Formula	System	Functional	Remark	Eth (thermochemical, 0 K) [eV]
gas-phase dissociative ionization e⁻ + SiEt(OMe)2 → Si(OMe)2 + C2H5⁺ + 2 e⁻	-	CCSD(T)//ωB97X-D3(BJ)	not checked against measurements	9.59
dipolar dissociation (DD) of an isolated Sn(SiH3)3 molecule by electron impact to give SiH3⁻ and isomerized Sn(SiH3)2⁺	-	PBE0-D3(BJ)//ωB97X-D3(BJ)	not checked against measurements	8.00
gas-phase dissociative electron attachment e⁻ + SiMe3(NHtBu) → SiMe2(NHtBu)⁻ + CH3	-	B2GP-PLYP-D3(BJ)//ωB97X-D3(BJ)	not checked against measurements	3.02
gas-phase dissociative electron attachment e⁻ + TiCp(NH2) → TiCp⁻ + NH2	-	ωB97M-V//ωB97X-D3(BJ)	not checked against measurements; a ground state's spin is unsure	3.74
gas-phase dissociative electron attachment e⁻ + InMe2(OSiMe3) → InMe(OSiMe3)⁻ + CH3	-	PBE0-D3(BJ)//ωB97X-D3(BJ)	not checked against measurements	0.71
gas-phase dissociative electron attachment e⁻ + PMe2(SMe) → PMe(SMe)⁻ + CH3	-	r2SCAN-D4//ωB97X-D3(BJ)	not checked against measurements	1.62
the gas-phase dissociative ionization e⁻ + ZnMe(OSiH3) → ZnMe⁺ + SiH3O + 2 e⁻	-	ωB97M-V//ωB97X-D3(BJ)	not checked against measurements	11.91
gas-phase dissociative ionization e⁻ + AlMe(NMe2)2 → AlMe(NMe2) + NMe2⁺ + 2 e⁻	-	PBE0-D3(BJ)//ωB97X-D3(BJ)	not checked against measurements; a ground state's spin is unsure; the ion is taken intact, though it has a lower isomer	12.37
the gas-phase dissociative electron attachment e⁻ + PtMe3 → PtMe2 + CH3⁻	-	B2GP-PLYP-D3(BJ)//ωB97X-D3(BJ)	not checked against measurements	1.25
ion-pair production in the gas phase (e + MoCl2(NH2) → MoCl2⁺ + NH2⁻ + e)	-	ωB97M-V//ωB97X-D3(BJ)	not checked against measurements	11.65
gas-phase ion-pair formation e⁻ + Sn(acac)2 → Sn(acac)⁺ + acac⁻ + e⁻	acac: acetylacetonato	B2GP-PLYP-D3(BJ)//ωB97X-D3(BJ)	not checked against measurements	6.49
gas-phase ion-pair formation e⁻ + SiH3(vinyl) → SiH3⁻ + C2H3⁺ + e⁻	-	CCSD(T)//ωB97X-D3(BJ)	not checked against measurements	11.32